compound & symmetry & case & theory & remark & result & experiment \\
\hline
SrYCuSe3 & Cmcm & - & DD-r2SCANH & - & calculated lowest direct band-gap energy E$_{dir}$ 2.514 eV & - \\
InAl2NAs2 & I-4m2 & +1% biaxial strain in the (001) plane & PBEsol & without LO-TO splitting & highest-frequency Γ mode without LO–TO splitting 423 cm⁻¹ & - \\
Mg6TeS4Se & Cm & - & HSE06 & - & calculated bandgap 3.86 eV & - \\
AgAlS$_{2}$ (silver aluminum sulfide) & P3m1 & - & PBEsol & - & compression modulus 88 GPa & - \\
InBP$_{2}$ & R3m & +2.4% uniaxial strain along [1-100] & PET-OMAD-S (machine-learned potential) & - & atomic volume 17.9 Å³ per atom & - \\
wolframite-type NbScO$_{4}$ & P2/c & - & PBEsol & without LO-TO splitting & highest-frequency Γ mode without LO–TO splitting 807 cm⁻¹ & - \\
Au2In & Cmc21 & - & PET-OMat-S (machine-learned potential) & doubtful: it relaxed to a cell whose proportions differ from the given one's by over 8% & Voigt–Reuss–Hill shear modulus 14.69 GPa; isotropic Young's modulus in the Voigt–Reuss–Hill (VRH) scheme 41.65 GPa; polycrystalline Poisson's ratio ν (Hill average) 0.417; polycrystalline longitudinal sound velocity 2.768 km/s; shear sound speed (polycrystalline) 1.043 km/s; Debye temperature from elastic wave velocities 128.0 K & - \\
Ni-Ag-Au-In compound Ni$_{3}$AgAu$_{2}$In$_{6}$ & R-3 & +1.5% biaxial strain in the (0001) plane & r2SCAN+SOC & - & atomic volume 20.0 Å³ per atom & - \\
Y$_{2}$SiTe & I4$_{1}$/amd & - & PBEsol & - & compression modulus 68 GPa & - \\
Ti-Nb-V-Fe compound Ti$_{2}$Nb$_{2}$VFe & C2/m & - & r2SCAN & - & mean bond length at the V site for 12-fold coordination 2.797 Å; mean bond length at the Nb site for 12-fold coordination 2.799 Å & - \\
Sr-Ni-Au-Zn compound SrNiAuZn & R3m & - & LDA & - & mean density of states in a window of roughly ±0.2 eV centred on E$_{F}$ 0.436 states/eV per atom; mean magnitude of the group velocity on the Fermi surface 5.488 10⁵ m/s & - \\
Cu$_{2}$NiPbO$_{4}$ (copper nickel lead oxide) & P2/m & - & TM & not the ground state & mean density of states in a window of roughly ±0.2 eV centred on E$_{F}$ 0.150 states/eV per atom; spin polarization near the Fermi level 69.29 %; highest spin magnetic moment among all atomic sites 1.583 Bohr magnetons & - \\
SrTiF$_{6}$ (strontium titanium fluoride) & Fm-3m & - & PET-MAD-S 1.6 (machine-learned potential) & without LO-TO splitting & highest-frequency Γ mode without LO–TO splitting 634 cm⁻¹ & - \\
TiRu$_{2}$CN$_{2}$ & I4/mmm & on the lattice of Hf2TiCN2 & r2SCAN & - & mean density of states in a window of roughly ±0.2 eV centred on E$_{F}$ 0.771 states/eV per atom; spin polarization near the Fermi level -65.17 %; highest spin magnetic moment among all atomic sites 1.131 Bohr magnetons & - \\
RbCdClBr2 & P21/m & -1.5% biaxial strain in the (001) plane & PET-OMAD-S (machine-learned potential) & - & atomic volume 31.3 Å³ per atom & - \\
Na$_{2}$PtI$_{6}$ (sodium platinum iodide) & R-3 & - & HSE06+D3(BJ) & - & CBM effective mass 1.35 mₑ & - \\
SnHg$_{2}$SiAs$_{4}$ & I-4 & +2% biaxial strain in the (001) plane & r2SCAN & - & lowest zone-center optical phonon frequency (negative if imaginary) 24.07 cm⁻¹ & - \\
Fr2CaTe2 & Ibam & - & r2SCAN & - & calculated density 4.700 g cm⁻³; ⟨d$_{NN}$⟩ 3.404 Å; length of lattice vector a 8.501 Å; unit-cell edge length b 15.78 Å; unit-cell edge length c 7.810 Å; Ca-site bond length averaged over the 4 nearest neighbours 3.057 Å & - \\
LuInS$_{2}$ (lutetium indium sulfide) & P6$_{3}$/mmc & - & LC-ωPBE & - & calculated lowest direct band-gap energy E$_{dir}$ 6.434 eV & - \\
NbHfBN & R3m & - & PBEsol & - & calculated density 10.38 g cm⁻³; ⟨d$_{NN}$⟩ 2.262 Å; length of lattice vector a 3.218 Å; unit-cell edge length c 15.84 Å; B-site bond length averaged over the 6 nearest neighbours 2.292 Å & - \\
V-Mo-Al compound V$_{4}$MoAl & P4/mmm & at 2 GPa & r2SCAN & - & volume strain ε$_{V}$ -1.044 % & - \\
MgBe$_{2}$Se$_{3}$ (magnesium beryllium selenide) & Cc & - & r2SCAN & - & mean bond length at the Se site for 2-fold coordination 2.255 Å & - \\
Yb$_{4}$AgPt$_{3}$Sb$_{4}$ (ytterbium silver platinum antimonide) & P-43m & - & LAK & 4f levels left out & calculated bandgap 0.00 eV & - \\
V4SnB2Se & P-6m2 & - & MS2 & - & mean density of states in a window of roughly ±0.2 eV centred on E$_{F}$ 0.551 states/eV per atom & - \\
Ca-Y-Pd compound CaYPd$_{2}$ & P4/mmm & - & PET-OMat-S (machine-learned potential) & - & atomic volume 22.2 Å³ per atom & - \\
Cs3RbS2 & P-4m2 & at 0.5 GPa & PET-OMat-S (machine-learned potential) & - & lowest zone-center optical phonon frequency (negative if imaginary) 36.16 cm⁻¹ & - \\
Ta8Si3Ge & P422 & - & MACE-MPA-0 (machine-learned potential) & - & lowest zone-center optical phonon frequency (negative if imaginary) 80.59 cm⁻¹ & - \\
LiSrSF & P4/nmm & - & PBEsol & - & calculated lowest direct band-gap energy E$_{dir}$ 3.565 eV & - \\
NbMo2Al9 & Fmmm & - & PET-OMat-S (machine-learned potential) & - & atomic volume 15.4 Å³ per atom & - \\
CdSrO₂ & P4/mmm & - & SevenNet-l3i5 (machine-learned potential) & - & atomic volume 16.2 Å³ per atom & - \\
Rb2PdF3Br & Amm2 & - & PBEsol & - & compression modulus 18 GPa & - \\
Zn$_{2}$STe & R3m & - & HSE06 & - & calculated bandgap 1.24 eV & ZnS0.5Te0.5 (alloy): band gap = 2.36 eV \\